* gaseous TiCpBr3, name: tribromo(cyclopentadienyl)titanium: ωB97X-D3(BJ) greatest angle between the Ti–Br and Ti–Cp vectors 116 °